CrMo$_2$CN$_2$ (P$\bar{6}$m2, #187)
functional: hybrid DFT (HSE06)
remark: doubtful: it includes the strain energy of another functional's geometry
formation energy: -0.12 eV per atom

LuScMn$_4$C$_4$ (F222, #22)
functional: DFT (PBEsol)
density of states within about 0.4 eV of the Fermi level: 0.711 states/eV per atom
highest zone-centre vibration of the computed cell: 845.3 cm⁻¹

ZrSb (Cmcm)
functional: DFT (r2SCAN)
formation energy: -0.82 eV per atom

Si8C7Ge (Pmm2), N substituting for C (site 2 of 5), 1 in 14
functional: DFT (LDA)
remark: doubtful: it includes the strain energy of another functional's geometry
substitution energy: -0.87 eV

ZnPS$_3$ (R$\bar{3}$, #148), nanosheet, 1 ML
functional: BEEF-vdW
ionization energy: 6.47 eV

Mo$_2$AlC (R3m, #160)
functional: OFR2
remark: doubtful: it includes the strain energy of another functional's geometry
formation energy: -0.20 eV per atom

ZrMoGe (Pnma)
functional: DFT (r2SCAN)
lattice constant a: 7.037 Å
lattice constant b: 3.569 Å
lattice constant c: 8.344 Å
density: 8.235 g/cm³
mean distance to the nearest neighbour: 2.645 Å
shortest distance between two atoms: 2.581 Å

Sn$_4$Si$_4$C$_5$Ge$_3$ (P1, #1), silicon-site iron (site 2 of 4), 1 out of 8
functional: v2-sregTM
density of states within about 0.4 eV of the Fermi level: 0.153 states/eV per atom
spin polarisation near the Fermi level: -12.19 %
largest spin moment on one atom: 1.959 μB